Calculated properties

SOGGA11 gives AlCoSi [P4/nmm, tetragonal] a near-Fermi-level density of states (DOS, window half-width ≈ 0.4 eV) of 0.568 states/eV per atom.
DFT (PBEsol) predicts that PtCoLa [Imma, orthorhombic] has a near-Fermi-level density of states (DOS, window half-width ≈ 0.4 eV) of 0.843 states/eV per atom, a spin polarization near the Fermi level of -17.23 % and a maximum site-projected spin moment of 0.590 Bohr magnetons.
LAK gives ordered Sn₀.₅Ge₀.₅SiC [Pmm2, orthorhombic] (superlattice, 2/2 stacking) a near-Fermi-level density of states (DOS, window half-width ≈ 0.4 eV) of 0.154 states/eV per atom.
rMS-RPBEl predicts that TaSi₂ [I4/mmm, tetragonal] has a near-Fermi-level density of states (DOS, window half-width ≈ 0.4 eV) of 0.277 states/eV per atom.
optB88-vdW gives B1 CdTe a near-Fermi-level density of states (DOS, window half-width ≈ 0.4 eV) of 0.496 states/eV per atom.
DFT (r2SCAN) gives PtNiYbAs₂ [P4/mmm, tetragonal] (superlattice, 2/2 stacking) (remark: doubtful: the average over energy may be far from the value at the Fermi level itself, and can even change the other way) a near-Fermi-level density of states (DOS, window half-width ≈ 0.4 eV) of 2.029 states/eV per atom.
DFT (PBEsol) gives SnGaLa₆Mg₄ [Cmmm, orthorhombic] (superlattice, 1/1 stacking) a near-Fermi-level density of states (DOS, window half-width ≈ 0.4 eV) of 0.879 states/eV per atom.
HISS predicts that Cu₂LaMg [P6₃/mmc, hexagonal] has a near-Fermi-level density of states (DOS, window half-width ≈ 0.4 eV) of 0.581 states/eV per atom.
hybrid DFT (HSE06) predicts that ordered TaTeSe₁.₅S₁.₅ [C2, monoclinic] (superlattice, 2/2 stacking) has a near-Fermi-level density of states (DOS, window half-width ≈ 0.4 eV) of 0.210 states/eV per atom.
BEEF-vdW gives Zr₂HfN [Cmc2₁, orthorhombic] a near-Fermi-level density of states (DOS, window half-width ≈ 0.4 eV) of 0.686 states/eV per atom.
DFT (PBEsol) gives Hf2CoNi [Amm2] a near-Fermi-level density of states (DOS, window half-width ≈ 0.4 eV) of 0.742 states/eV per atom.
hybrid DFT (HSE06) predicts that ZrHf₂N [Cmmm, orthorhombic] has a near-Fermi-level density of states (DOS, window half-width ≈ 0.4 eV) of 0.357 states/eV per atom.
mBEEF predicts that AlPtCoMn [F4̄3m, cubic] has a near-Fermi-level density of states (DOS, window half-width ≈ 0.4 eV) of 0.264 states/eV per atom, a spin polarization near the Fermi level of 51.71 % and a maximum site-projected spin moment of 3.607 Bohr magnetons.
optB86b-vdW gives MnWTi [I4mm, tetragonal] a near-Fermi-level density of states (DOS, window half-width ≈ 0.4 eV) of 0.502 states/eV per atom.
DFT (PBEsol) predicts that Bi₂AgPdBa [P4/nmm, tetragonal] has a near-Fermi-level density of states (DOS, window half-width ≈ 0.4 eV) of 0.365 states/eV per atom.
hybrid DFT (HSE06) gives Ga₆CdLiCa₂ [P4̄m2, tetragonal] (superlattice, 2/2 stacking) a near-Fermi-level density of states (DOS, window half-width ≈ 0.4 eV) of 0.239 states/eV per atom.
DFT (PBEsol) gives Ga₂Ni₃Ta [P4/mmm, tetragonal] a near-Fermi-level density of states (DOS, window half-width ≈ 0.4 eV) of 0.681 states/eV per atom.
WC predicts that TaNbN2 [Pmma] (1 + 1 superlattice) has a near-Fermi-level density of states (DOS, window half-width ≈ 0.4 eV) of 0.198 states/eV per atom.
DFT (r2SCAN) gives ordered InAs₀.₅P₀.₅ [P4/mmm, tetragonal] (superlattice, 3/3 stacking) a near-Fermi-level density of states (DOS, window half-width ≈ 0.4 eV) of 0.453 states/eV per atom.
hybrid DFT (HSE06) predicts that C15 ZrV2 [Fd-3m] has a near-Fermi-level density of states (DOS, window half-width ≈ 0.4 eV) of 1.525 states/eV per atom, an elastic stiffness constant C11 of 131.8 GPa, an elastic stiffness constant C12 of 161.9 GPa and an elastic stiffness constant C44 of -36.28 GPa.
DFT (PBEsol) predicts that Al₃CuTi₂ [P6̄m2, hexagonal] has a near-Fermi-level density of states (DOS, window half-width ≈ 0.4 eV) of 0.500 states/eV per atom.
DFT (LDA) gives Cr₂WReTa₄ [Pmm2, orthorhombic] a near-Fermi-level density of states (DOS, window half-width ≈ 0.4 eV) of 0.738 states/eV per atom.
DFT (PBEsol) predicts that Ni₃Co₃Ir₂ [Pmn2₁, orthorhombic] (superlattice, 2/2 stacking) has a near-Fermi-level density of states (DOS, window half-width ≈ 0.4 eV) of 1.226 states/eV per atom, a spin polarization near the Fermi level of -28.36 % and a maximum site-projected spin moment of 1.737 Bohr magnetons.
HISS predicts that orthorhombic RhGe has a near-Fermi-level density of states (DOS, window half-width ≈ 0.4 eV) of 0.348 states/eV per atom.
DFT (r2SCAN) gives RhNiTa₂ [P2/m, monoclinic] (superlattice, 2/2 stacking) a near-Fermi-level density of states (DOS, window half-width ≈ 0.4 eV) of 0.875 states/eV per atom.
DFT (r2SCAN) predicts that PdPtGe [P4/nmm, tetragonal] has a near-Fermi-level density of states (DOS, window half-width ≈ 0.4 eV) of 0.181 states/eV per atom.
hybrid DFT (HSE06) gives PtMoSi [Pnma, orthorhombic] a near-Fermi-level density of states (DOS, window half-width ≈ 0.4 eV) of 0.331 states/eV per atom.
r2SCAN+rVV10 gives 3R-NbS₂ [R3m, rhombohedral] a near-Fermi-level density of states (DOS, window half-width ≈ 0.4 eV) of 0.694 states/eV per atom.
DFT (PBEsol) predicts that BiAuCa [P6₃mc, hexagonal] has a near-Fermi-level density of states (DOS, window half-width ≈ 0.4 eV) of 0.238 states/eV per atom.
SOGGA predicts that RhZr₂ [I4/mmm, tetragonal] has a near-Fermi-level density of states (DOS, window half-width ≈ 0.4 eV) of 0.853 states/eV per atom.
DFT (LDA) predicts that PdNiCo₂Hf₄ [Pmm2, orthorhombic] (superlattice, 1/1 stacking) has a near-Fermi-level density of states (DOS, window half-width ≈ 0.4 eV) of 0.737 states/eV per atom.
BEEF-vdW predicts that Al₄FeMn [P4/mmm, tetragonal] has a near-Fermi-level density of states (DOS, window half-width ≈ 0.4 eV) of 0.488 states/eV per atom, a spin polarization near the Fermi level of -47.85 % and a maximum site-projected spin moment of 1.133 Bohr magnetons.